Simulation summary

[mBJ] stannic sulfide (I-42d) (remark: doubtful): directionally averaged hole effective mass (harmonic mean) = 1.098 m_0
[GGA-PBEsol] Cs2AuCuTeSe (Cm), m/n superlattice, m = 1, n = 1: calculated bandgap energy = 1.3 eV
[GGA-PBEsol] Ti2Rh (I4/mmm): ΔHf = -0.6 eV per atom
[GGA-PBEsol] ScTiGa (P4/nmm): ΔHf = -0.5 eV per atom
[r²SCAN] YPt2Ge (P63/mmc): average volume per atom = 19 Å³ per atom
[r²SCAN] InBiTeSe (R-3m), 2 + 2 superlattice: GH = 21.61 GPa, E_VRH = 53.74 GPa, elastic stiffness c11 = 71.27 GPa, elastic stiffness c12 = 20.48 GPa, elastic stiffness c13 = 24.95 GPa, elastic stiffness c33 = 40.42 GPa
[r2SCAN+SOC] A15 Mo3Ga (Pm-3n) (remark: doubtful: the k-mesh, or the interpolation on it, may be too coarse): electronic density of states near the Fermi level (within about 0.4 eV) = 0.439 states/eV per atom
[MACE-MPA-0 (machine-learned potential)] MgCo2Zn3Sn2 (P3m1): average volume per atom = 16 Å³ per atom
[GGA-PBEsol] ScCu2Ag3 (Imm2): average volume per atom = 16 Å³ per atom
[revM06] ordered Sn0.5Ge0.5S (Pmc21), m/n superlattice, m = 1, n = 1: calculated bandgap energy = 2.6 eV
[HISS] CrB-type YGe: calculated bandgap energy = 0.0 eV [expt.: band gap 0 eV (metallic, no gap)]
[rev-vdW-DF2] ZrTaNbMoS8 (Pm), m/n superlattice, m = 2, n = 2: ΔHf = -1.2 eV per atom
[r²SCAN] zinc-blende scandium(III) nitride (F-43m): density ρ = 3.361 g/cm^3, mean nearest-neighbour (NN) spacing = 2.115 Å, lattice constant a = 4.884 Å, mean nearest-neighbour (NN) distance of scandium for a coordination number of 4 = 2.115 Å [expt.: ScN (B1, Fm-3m): density 4.21 g/cm³]
[r2SCAN+rVV10] Pd2NiPtSi2 (P21/m), m/n superlattice, m = 2, n = 2: electronic density of states near the Fermi level (within about 0.4 eV) = 0.190 states/eV per atom
[r2SCAN+SOC] Ba2CuZn4Ge3 (P-4m2): electronic density of states near the Fermi level (within about 0.4 eV) = 0.332 states/eV per atom
[PET-OMAD-S (machine-learned potential)] ordered Cd0.5Hg0.5P2 (F222): average volume per atom = 22 Å³ per atom
[HSE12s] VMoNi4 (Pmmm), m/n superlattice, m = 1, n = 1: calculated bandgap energy = 0.0 eV
[PET-MAD-S 1.6 (machine-learned potential)] LiSePS (Pm): ΔHf = -0.7 eV per atom
[DD-RSH-CAM] ordered Sn0.5Si0.5O2 (Cmmm): onset energy of strong light absorption (abs. coeff. 10/μm) = 7.425 eV, reflectance R at λ = 589 nm = 7.577 %, real part of the complex refractive index at 589 nm = 1.760, 589 nm extinction coefficient = 0.000, real part of the complex refractive index at 193 nm = 1.978, 193 nm extinction coefficient = 0.004
[r2SCAN+rVV10] VTe2 (P-3m1): calculated bandgap energy = 0.0 eV
[GGA-PBEsol] ZnAsP (R3m): electronic density of states near the Fermi level (within about 0.4 eV) = 0.319 states/eV per atom
[PET-OMat-S (machine-learned potential)] ordered Fe2In0.5Ga0.5 (P-3m1), m/n superlattice, m = 2, n = 2: ΔHf = 0.1 eV per atom
[GGA-PBEsol] ordered MnRhCoAl0.5Ga0.5 (P-4m2), m/n superlattice, m = 2, n = 2: density ρ = 8.950 g/cm^3, mean nearest-neighbour (NN) spacing = 2.515 Å, lattice constant a = 4.112 Å, c-axis lattice parameter = 11.64 Å, mean nearest-neighbour (NN) distance of gallium for a coordination number of 8 = 2.522 Å, mean nearest-neighbour (NN) distance of aluminum for a coordination number of 8 = 2.515 Å
[GGA-PBEsol] A15 V3Al: calculated bandgap energy = 0.0 eV [expt.: band gap 0 eV (A15, a metal, no gap)]
[r²SCAN] ordered GeAs0.5P0.5 (Amm2), m/n superlattice, m = 1, n = 1: mean nearest-neighbour (NN) distance of arsenic for a coordination number of 5 = 2.583 Å
[GGA-PBEsol] ordered ZnTe0.5Se0.5 (I-42d): ΔHf = -0.5 eV per atom
[GGA-PBEsol] WB2 (R-3m): electronic density of states near the Fermi level (within about 0.4 eV) = 0.276 states/eV per atom
[PET-OMat-S (machine-learned potential)] TaWAs2 (P21/c), m/n superlattice, m = 2, n = 2: GH = 75.36 GPa, E_VRH = 196.4 GPa, Hill-averaged Poisson ratio = 0.303, aggregate compressional wave velocity VP = 4.647 km s⁻¹, S-wave velocity of the polycrystalline material = 2.470 km s⁻¹, Debye temperature ΘD from the average sound velocity = 317.7 K
[PET-MAD-S 1.6 (machine-learned potential)] SrCaAgMg (Pm), m/n superlattice, m = 1, n = 1: Debye temperature ΘD from the average sound velocity = 186.0 K
[GGA-PBEsol] MoRh2Ga (I4/mmm): electronic density of states near the Fermi level (within about 0.4 eV) = 0.893 states/eV per atom
[r2SCAN-L] Pd6CuAuIn2 (C2), m/n superlattice, m = 1, n = 1: calculated bandgap energy = 0.0 eV
[LMBJ] ordered Ba0.5Ca0.5S0.5Te0.5 (P21/m): calculated bandgap energy = 2.2 eV